BiInS2(010) surface [C2/m], 5.6 Å film | DFT-r2SCAN | calculated energy band gap 0.9 eV
Al2NiTi [Cmcm] | DFT (LDA) | calculated energy band gap 0.0 eV
Pt2YMgSi2 [P-3m1] | DFT-HSE06 | calculated energy band gap 0.0 eV
ordered Mg0.2Cd0.2Zn0.6Te(100) surface [Imm2], 8.8 Å film | HSEsol | calculated energy band gap 2.5 eV
Zr8C3N2(110) surface [C2/m], 11.1 Å film | HISS | calculated energy band gap 0.0 eV
RbFr4Br5(010) surface [Immm], 10.9 Å film | r2SCAN+rVV10 | calculated energy band gap 4.5 eV
Ir3U(111) surface [Pm-3m], 9.2 Å film | HSEsol | calculated energy band gap 0.0 eV [expt.: bulk Ir3U (AuCu3 type, Pm-3m): band gap 0 eV (a metal, no gap)]
CoPt2Ni3 [Cm], (010) surface, 7.9 Å film | DFT-HSE06 | calculated energy band gap 0.0 eV